Calculated properties

Within HSE06, a neutral S monovacancy (V$_\text{S}$) (site 3 of 3) in Ca$_6$S$_5$ (C2/m) (supercell of 33 atoms, under sulfur-rich conditions) (remark: doubtful: it includes the strain energy of another functional's geometry) is found to have a formation energy of 4.89 eV.

Zn substituting for Al in BaAl2Ti2O8 (P-3) (1 in 4) was studied in r2SCAN, where its net spin moment of the cell equals 1 μB and its largest spin moment on one atom equals 0.182 μB.

Within r2SCAN, CsSnSe$_3$(100) surface (P-1) (17.7 Å slab) is found to have a surface energy of 0.16 J/m².

Within PBEsol, ordered Mg$_{0.6}$Zn$_{0.2}$Hg$_{0.2}$S$_{0.2}$Te$_{0.8}$ (Cm) is found to have a mean distance from Zn to its 4 nearest neighbours of 2.581 Å and a mean distance from Hg to its 4 nearest neighbours of 2.767 Å.

Sb substituting for Se (site 1 of 6) in a sheet of WMo4S4Se6 (1 in 12) was studied in HSE06 (remark: doubtful: it includes the strain energy of another functional's geometry), where its substitution energy equals 2.24 eV.

Within HSEsol, the (11-20) surface of Mo3RuCo2Si3 (P3m1) (5.9 Å film) is found to have a work function of 4.46 eV.

A neutral native S interstitial (S$_\text{i}$) in In$_2$Ga$_3$P$_3$S$_3$ (Pm) (33-atom supercell, elemental reference states) was studied in r2SCAN, where its formation energy equals 0.77 eV.

S substituting for As in Rb2GeAs2 (Ibam) (1 in 12) was studied in r2SCAN, where its net spin moment of the cell equals 1 μB and its largest spin moment on one atom equals 0.186 μB.